We ran HSE06 ΔSCF on r²SCAN+rVV10 geometries on a C atom (bonded to 2 O, and to O of the surface) of intact adsorbed CO2 on aminated monoclinic HfO2(001), with 3.8 bridging NH2 and 3.8 bridging OH per nm² (coverage 0.95 per nm²) (remark: not checked against measurements; the surface is metastable, as it has a lower form; at best metastable, as a reacted form is lower; less sure, as electrons probably drifted into a level that the hole pulls down) and found that its C 1s chemical shift referenced to the carbon atom bonded to 2 O in the free CO2 molecule is -4.05 eV. When the etch step (*O)3Si(NH2) + H2O(g) → (*O)2Si(NH2)(OH) + *OH (H2O breaking the Si-O back bond) on (101)-oriented α-cristobalite SiO2 with 4.9 single surface silanol groups per square nanometer (periodic slab with a lateral area of 1.63 nm²) is calculated with transition-state theory on rev-vdW-DF2//r²SCAN+rVV10 (remark: r2SCAN+rVV10 missed its lab check on barriers), the log10 of the rate constant in s⁻¹ for passage from the adsorbed state through the TS at 25 °C is -16.3, the log10 of the rate constant in s⁻¹ for passage from the adsorbed state through the TS at 250 °C is -4.0 and the log10 of the rate constant in s⁻¹ for passage from the adsorbed state through the TS at 600 °C is 2.5.